At the GGA-PBEsol level, the (10-11) surface of CaPt6B2 [P6/mmm] (7.2 Å film) shows a surface energy of 1.89 J m-2. According to HISS, a neutral vacant Zn site (site 1 of 4) in HgMg3Te8Zn4 [P3m1] (48-atom cell) (remark: doubtful: the moment doesn't fit the electron count, so bands are partly filled on this k-mesh) has a computed largest eigenvalue gap in the neighborhood of the Fermi level of 1.606 eV, a computed occupied-unoccupied gap of 0.000 eV, a net μ_spin per cell of 1 μ_B and a maximum local spin moment of 0.300 μ_B. According to GGA-PBEsol, Al4Au7Hf4Pt [Imm2] (middle pair) has an electronic DOS in a window of about ±0.4 eV centered on the Fermi energy of 0.296 states/eV per atom. At the MACE-MPA-0 (machine-learned potential) level, BaCuIrNi [R3m] shows a VRH shear modulus G of 31.17 GPa, a Young's modulus (Voigt–Reuss–Hill average) of 82.52 GPa, a second-order elastic constant C11 of 194.1 GPa, a second-order elastic constant C12 of 83.28 GPa, a second-order elastic constant C13 of 21.35 GPa and a second-order elastic constant C33 of 111.5 GPa. According to r²SCAN, O2S3SeTe2Zn8 [Pmm2] has a V/N of 19.8 Å³/atom. According to optPBE-vdW, a neutral Cu interstitial in ZrCuGa [P-6m2] (36-atom cell, from the pure elements) (remark: doubtful: it includes the strain energy of another functional's geometry) has a defect formation energy of 0.97 eV. At the HSE level, the (10-10) surface of Y2SnN [P63/mmc] (15.1 Å film) shows an electronic DOS in a window of about ±0.2 eV centered on the Fermi energy of 0.378 states/eV per atom. According to GGA-PBEsol, a neutral Ge vacancy (site 1 of 3) in SnGe3Si12 [P1] (48-atom cell) has a mean outward relaxation of the nearest neighbours around the defect of -0.386 Å and a maximum host-atom displacement of 0.651 Å. At the HSE03 level, the (101) surface of BaSc4Al5 [P4/mmm] (13.6 Å film) (remark: doubtful: it includes the strain energy of another functional's geometry) shows a surface energy of 1.21 J m-2. According to r²SCAN, a (110)-oriented surface of AlCoNbNi [F-43m] (10.4 Å film) (remark: doubtful) has a total magnetic moment per atom of 0.25 μ_B/atom. According to GGA-PBEsol, Ti4Mn3Pd [P4/mmm] has an electronic DOS in a window of about ±0.4 eV centered on the Fermi energy of 0.790 states/eV per atom, a spin polarisation in the vicinity of the Fermi level of -16.92 % and a maximum local spin moment of 0.371 μ_B. According to MACE-MPA-0 (machine-learned potential), Cu2MgS3SiTe [Pmn2_1] has a formation energy per atom of -0.56 eV atom⁻¹. According to HSE, AgAsO3 [R-3] has a computed smallest valence-to-conduction band gap at the same k-point of 2.048 eV. According to LDA, HfN3TiZr [P-6m2] has an electronic DOS in a window of about ±0.4 eV centered on the Fermi energy of 0.290 states/eV per atom. According to TM, B2Fe2Gd [I4/mmm] has a total magnetic moment per atom of 1.72 μ_B/atom. According to SevenNet-l3i5 (machine-learned potential), MgZn5Ge3O12 [P1] has a VRH shear modulus G of 29.30 GPa, a Young's modulus (Voigt–Reuss–Hill average) of 80.58 GPa, a maximum zone-centre phonon frequency ω_max of the modelled cell of 750.6 cm^-1, a mixing energy relative to Zn2GeO4 and Mg2GeO4 in the R-3 structure of -0.904 meV atom⁻¹, a Voigt-Reuss-Hill Poisson ratio ν_VRH of 0.375 and an aggregate compressional wave velocity VP of 5.814 km/s. At the BEEF-vdW level, Ba2Ga3In5 [P-4m2] shows an electronic DOS in a window of about ±0.4 eV centered on the Fermi energy of 0.319 states/eV per atom. At the LDA level, Au4SnSiSb2 [Imma] shows a computed E_gap of 0.00 eV. At the GGA-PBEsol level, BaFe2O9SnSr2 [P-3m1] shows a K0 of 149 GPa. At the HISS+SOC level, a 2D form of At2Pb [P6_3mc] (2 layers) shows an ionization energy of 5.61 eV. According to HSE, K substituting for Rb in RbMg4Bi3 [P4/mmm] (1 in 4) has a computed largest eigenvalue gap in the neighborhood of the Fermi level of 0.983 eV and a computed occupied-unoccupied gap of 0.983 eV. According to r²SCAN, a neutral N interstitial in HfPd9Bi2 [P4/mmm] (24-atom cell, from the pure elements) has a defect formation energy of 1.17 eV. According to r²SCAN, a (110)-oriented surface of MoNb5 [P4/mmm] (9.2 Å film) has an electronic DOS in a window of about ±0.2 eV centered on the Fermi energy of 1.093 states/eV per atom. At the r²SCAN level, a (010)-oriented surface of Ir5Ta [Cmmm] (17.4 Å film) shows a mean distance to the closest neighbouring atom of 2.683 Å, a film thickness t from the outermost nuclear positions of 15.31 Å and a minimum interatomic distance of 2.633 Å.